Computed values

Q: What does PBEsol on rescaled RPBE geometries give for B trapped at a vacancy in Fe [Im-3m] (ferromagnetic, B next to 14 Fe) (remark: not checked against measurements)?
A: The E_b of interstitial B to the vacancy (no ZPE, E_b > 0 for attraction) is 2.87 eV and the ZPE-corrected binding energy E_b between interstitial B and the vacancy (RPBE ZPE, positive when binding is favourable) is 2.95 eV.